Calculated properties

Q: What does r²SCAN on r²SCAN+rVV10 geometries give for 2H-WS2 (space group P63/mmc) with Tc replacing 4.17% of the W atoms (7.7×10²⁰ cm⁻³) (bulk, supercell with neutral dopants, fixed undoped r2SCAN+rVV10 lattice, Wyckoff site symmetry mm2, spin-orbit coupling omitted) (remark: not checked against measurements; another form is close in energy, and other methods may prefer it)?
A: The average energy above EV of the second-lowest minority-spin Tc d-derived level in the CB is 2.03 eV, the lower edge of the second-lowest minority-spin Tc d band in the conduction band relative to the VBM is 1.88 eV, the E_top of the second-lowest minority-spin Tc-d resonance in the conduction band, relative to the valence-band maximum is 2.20 eV, the fractional occupancy of the second-lowest Tc d-derived level in the conduction band, minority spin is 0.0 % and the percentage of the second-lowest minority-spin Tc d level in the conduction band localized on Tc is 36 %.